Computed values

According to ωB97M-V/SMD//B3LYP-D4, TS1 of aqueous Si-N scission by OH⁻ (silicon nitride modeled as the cluster Si(OH)$_{3}$-NH$_{2}$) (3 further explicit waters, etchant at 1 mol/L, associative path; at this point: Si-O forms) has a Wiberg bond order between the central Si and the leaving N of 0.74, a charge of the central Si in Knizia's intrinsic atomic orbital scheme of 1.87 e, an IAO atomic charge on the departing N atom of -1.02 e and a Wiberg bond index of the forming Si–O bond of 0.17.
According to transition-state theory on r²SCAN+rVV10, the reaction N-SiH2(NEt2)* + NH2 → N-SiH(NEt2)* + NH3 (hydrogen abstraction by a radical; following N-H* + SiH2(NEt2)2 → N-SiH2(NEt2)* + HNEt2; the grafted Si is bonded to one NH of the surface) on β-Si$_{3}$N$_{4}$(0001) terminated with 6.0 NH$_{2}$ and 6.0 NH groups per nm² (1.50 nm² cell) (remark: not checked against measurements) has a log10 of the number of barrier crossings per second per free site from the gas at 1 Torr and 300 °C of 5.1 and a log10 of the number of barrier crossings per second per free site from the gas at 1 Torr and 400 °C of 4.9.
At the r²SCAN + harmonic transition-state theory level, near-interfacial V_O in an amorphous HfO$_{2}$/In$_{3}$GaZn$_{2}$O$_{8}$ bilayer, both layers amorphous (0.5 Å into the amorphous In3GaZn2O8 from interface 1, total charge +2, reaction: H in the O vacancy + H on a nearby anion → the vacancy + H2) (remark: one path at one site in one model; only H's modes are counted, with one too many at the saddle; no tunnelling; not checked against measurements) shows a ratio of reverse rate constants for H and D, k$_{r}$(H)/k$_{r}$(D), at 125 °C of 1.5 and a ratio of reverse rate constants for H and D, k$_{r}$(H)/k$_{r}$(D), at 400 °C of 1.4.
At the HSE06//r²SCAN+rVV10 level, the reaction HCl(g) → HCl(surface, split or whole) on initially bare amorphous Al2O3, after adsorbing 14.4 HCl per nm² (1.11 nm² cell) (remark: not checked against measurements; a rebuilt layer, which a real surface needn't reach; one patch of a glass that a learned potential made) shows an average reaction energy from zero to this coverage of -0.64 eV and a ΔE$_{r}$ averaged over the coverage interval starting at 9.9 nm⁻² and ending at this coverage of -0.08 eV.
According to transition-state theory on rev-vdW-DF2//r²SCAN+rVV10, RuO4 adsorbed on a full inhibitor layer of methanesulfonic acid (bound by MeSO3H → CH3SO3* + ½ H2; 5.4 per nm²), less one molecule per cell, on clean Cu(111) (1.48 nm² cell, gas at 10 Pa) (remark: not checked against measurements; the inhibitors move aside, over an unknown barrier; the reference layer relaxed to a lower form; with estimated vibrations) has a lg θ$_{eq}$ for molecular adsorption at 250 °C, with no reactions considered of -1.1.
At the PBEsol + non-self-consistent spin-orbit coupling on rescaled r²SCAN geometries level, a free-standing wire, 0.95 nm across and running along [110], of tungsten silicide in I4/mmm (24 atoms per repeat, as W8Si16) (remark: partly reconstructed from the ideal cut) shows a N(E$_{F}$) of 0.365 states/(eV atom).
According to PBE0-D3(BJ)//ωB97X-D3(BJ), the gas-phase dissociative ionization e⁻ + AlMe2(OiPr) → AlMe2⁺ + OiPr + 2 e⁻ (remark: not checked against measurements) has an E$_{th}$ (thermochemical, 0 K) of 11.00 eV.
According to r²SCAN+rVV10, Y-doped antipolar orthorhombic Pbca Hf$_{0.5}$Zr$_{0.5}$O$_{2}$ with 6.25% Y on the cation sites and 1.56% charge-compensating O vacancies on the O sites (clamped to the polar phase's (111) plane at +2% biaxial strain, in its own lowest orientation, one quasi-random Hf15Zr15Y2O63 cell) (remark: not checked against measurements) has a shortest pseudocubic lattice parameter of 5.079 Å, a b$_{pc}$ (a$_{pc}$ ≤ b$_{pc}$ ≤ c$_{pc}$) of 5.133 Å and a longest pseudocubic lattice constant of 5.289 Å.